formula; symmetry; case; theory; result
Cd5HgSe5Te; Cm; neutral V_Se (site 5 of 5), 36-atom supercell, referenced to the pure elements; PET-OMAD-S (machine-learned potential); defect formation energy 2.0 eV
Ge15C; P1; -; DFT-LDA; density of states within about 0.4 eV of the Fermi energy 0.070 states/eV per atom